Simulation summary

crystal & system & functional & remark & quadrupole coupling C_Q of ¹⁷O [MHz] \\
\hline
low-density amorphous InGaZnO$_4$ (4.75 g/cm³) & O atom (bonded to 1 In, 1 Ga and 1 Zn; 2.49 Å from the defect) at interstitial H (charge -1; as H on metal; nearest metals Ga at 1.7 Å, In at 2.0 Å, In at 2.4 Å, In at 3.2 Å and Ga at 3.4 Å) & LAK on r2SCAN geometries & such values missed their lab check; a learned potential made the glass; usually not the lowest form at this charge & 4.96 \\